compound  space group  system  theory  remark  work function Φ [eV]  measured
MoWSi₄(1 0 0) surface  C2/m  8.1 Å slab  r2SCAN  -  4.57  -
hexagonal tungsten silicide(0001) surface  P6₂22  6.6 Å slab  PBEsol  -  4.42  WSi2 (I4/mmm): work function 4.62 eV
full-Heusler AlFe₂Nb(1 1 0) surface  Fm3̄m  6.3 Å slab  r2SCAN  doubtful  4.55  -
hexagonal tungsten mononitride(112̄0) surface  P6̄m2  5.7 Å slab  PBE  -  4.51  WN (phase not stated): work function 5 eV
In₂Au(1 1 1) surface  Fm3̄m  15.1 Å slab  PBE+D3(BJ)  -  4.03  -
δ′-dititanium nitride(0 0 1) surface  I4₁/amd  8.8 Å slab  r2SCAN  -  3.60  -
Au₂Ti(1 1 0) surface  I4/mmm  7.2 Å slab  PBEsol  -  4.78  -
HfWO4  Pmmm  (010) surface, 10.3 Å film  PBE  -  3.16  -
elemental antimony  -  (0001) slab, with a thickness of about 11 Å  PBEsol  doubtful  4.47  -
NiHf  -  (001) slab, ~10 Å thick, outermost Hf replaced by Zr  PW91  -  3.96  -
In2Bi  P-6m2  (11-20) surface, 5.4 Å film  r2SCAN  -  4.00  -
SnGeSe₄  C2/m  nanosheet, 2-layer stack  LDA  -  5.92  -
CuTiGe  Cmcm  (100) surface, 5.6 Å film  PBEsol  -  3.97  -
SnCuO2  P4mm  sheet, 2 layers  PBE+D3(BJ)  doubtful  5.17  -
VTi₄N₅(0 0 1) surface  Immm  7.4 Å slab  r2SCAN  -  2.96  -
W3GeSi5  Fmm2  (010) surface, 20.7 Å film  PBE  -  4.33  -
BeGePAs  R3m  (11-20) surface, 9.4 Å film  LDA  -  5.10  -
Fe₂LaGe₂(1 0 1) surface  I4/mmm  3.8 Å slab  r2SCAN  doubtful  4.77  -
hcp Ag  P63/mmc  (0001) surface, 9.4 Å film  PBEsol  -  4.58  Ag (Fm-3m): work function 4.26 eV (flagged relatively uncertain, photoemission)
gallium bismide(1 0 0) surface  P4/nmm  7.0 Å slab  PBE  -  4.25  -
VTiSi₄(0 1 0) surface  P2₁/m  7.1 Å slab  PBEsol  -  4.56  -
zirconium  -  (0001) slab, ~13 Å thick, outermost Zr replaced by Sc  BLYP  -  3.40  -
Re2AlB2  Cmmm  (110) surface, 8.8 Å film  PBEsol  -  4.92  -
NbTaCN(0 1 0) surface  Cm  6.0 Å slab  PBE  -  4.18  -
In  Im-3m  (111) surface, 14.3 Å film  PBEsol  -  4.04  In (tetragonal, I4/mmm): work function 4.12 eV
NbTiGe₄(1 1 0) surface  F222  4.3 Å slab  PBEsol  -  4.42  -
ruthenium metal  -  (0001) slab, with a thickness of about 8 Å  r2SCAN  -  4.99  -
NiRhCuAl  Pmm2  (110) surface, 8.6 Å film  r2SCAN  -  4.93  -
zirconium monocarbide  -  (110) slab, with a thickness of about 8 Å  PBEsol  -  3.56  -
aluminium phosphide(0001) surface  R3̄m  13.2 Å slab  PBEsol  -  4.47  -
In₂PAs(112̄0) surface  R3̄m  3.9 Å slab  LDA  -  4.74  -
NbWSi4  C2/m  (100) surface, 8.0 Å film  PBE  -  4.29  -